First-principles data

According to DFT-r2SCAN, Nd2PdGe6 in Amm2 has a density of 7.25 g/cm³ and a states at Fermi level of 0.25 per eV per atom. According to r2SCAN+U+rVV10, Cs2MnF5 in P4/mmm has a largest atomic moment of 3.28 μB, a magnetisation of 0.00 T and a lead of parallel spins over the best other order of -40 meV per magnetic atom.